formula	symmetry	case	method	result
HfZr5C2N4	Pm	-	DFT (PBEsol)	DOS within ~0.4 eV of EF 0.280 states/eV per atom; E_mix (ref. Hf₃CN₂ and Zr₃CN₂, both P21/m) -1.017 meV/atom
BaZn2P2	I4/mmm	Ga substituting for Zn, 25% Ga	r2SCAN meta-GGA	DOS within ~0.4 eV of EF 0.216 states/eV per atom
C₅MoSi₄	#156	arsenic at the carbon position (site 3 of 5), 1 in 20	MS2	DOS within ~0.4 eV of EF 0.169 states/eV per atom
L12 Cu3Au	Pm-3m	-	PBE+D3	DOS within ~0.4 eV of EF 0.265 states/eV per atom